Calculated properties

At the r2SCAN level, GaAl₂As₃ [C222₁, No. 20] (fixed GaAl₂P₃ cell) shows a calculated band-gap energy of 1.59 eV.